Simulation summary

crystal & system & theory & remark & core-level Si 2p3/2 binding energy (from the vacuum level of the adsorbate-free surface, calibrated to one measured line) [eV] & core-level Si 2p3/2 binding-energy shift (relative to the substrate's own line) [eV] \\
\hline
hydrogen-passivated Si(100)-2×1 surface with a single H on every dimer atom & surface Si atom (bonded to H and 2 Si, and to Al of the adsorbate; 0.2 Å above the adsorbate-free surface's top heavy atom) beside reacted AlHMe2 (inserted into a surface Si-Si bond), surface concentration Γ = 0.85 nm⁻² & HSE06 ΔSCF on r2SCAN+rVV10 geometries & its lab check passed, but had no case like this; other products may be lower & 103.68 & -0.23 \\